First-principles data

crystal; symmetry; system; functional; result
thallium actinium telluride (TlAcTe2); R-3m; -; r2SCAN+rVV10; volume 39.7 Å³/atom
AcGeTe4; Pmn21; -; r2SCAN+D4; net magnetic moment 0.00 μB/atom
BaGa2O3S; Imm2; -; r²SCAN; "largest coupling of a longitudinal thickness vibration 0.7 %; largest longitudinal piezoelectric strain coefficient 3.3 pC/N; largest longitudinal piezoelectric stress coefficient 0.25 C/m²; largest transverse coefficient e31,f of a clamped film 0.41 C/m²; largest longitudinal piezoelectric voltage coefficient 45.6 mV m/N; largest harvesting figure e31,f²/ε 2.3 GPa"
RbClF; I4/mmm; -; HSE; theoretical band gap 4.57 eV
KSrSbO3; R3m; -; r2SCAN+rVV10; net magnetic moment 0.00 μB/atom
thorium beryllium boride (ThBeB); P-6m2; -; r²SCAN; net magnetic moment 0.20 μB/atom
TlPb3Er7Te14; R3; temperature: 300; Boltzmann equation in PET-OMat, on a structure that the potential relaxed and DFT didn't; "share of the heat-carrying phonons' scattering that is by four-phonon collisions at 300 K by the Boltzmann equation in a learned potential 8 %; free path beyond which half of the heat is carried at 300 K by the Boltzmann equation in a learned potential 27.2 nm"
ThAsS; P4/nmm; -; GGA-PBEsol; phonon-limited resistivity at 300 K 18.0 μΩ cm
NaSbBr4; Pnna; -; r2SCAN+rVV10 with independent particles and HSE06's gap; "electronic permittivity by independent particles 4.69; Abbe number 10.2; spread of the onset of absorption between polarisations 0.17 eV; absorption coefficient at 589 nm 0.00 per μm"
lithium mercury phosphide (Li4HgP2); Immm; -; HSE; theoretical least direct gap 1.89 eV
K2Au intermetallic; Fm-3m; -; r2SCAN, for the best-conducting or the mean polarisation; energy of the lowest plasmon for the best-conducting or the mean polarisation 2.63 eV
BeIBr; P3m1; -; rev-vdW-DF2; volume 27.3 Å³/atom